DFT results

| Formula | Symmetry | Functional | Bandgap calculated with the HSE06 hybrid functional [eV] |
|---|---|---|---|
| CoMn$_2$O$_4$ (cobalt manganite) | I4$_1$/a | HSE06 | 1.92 |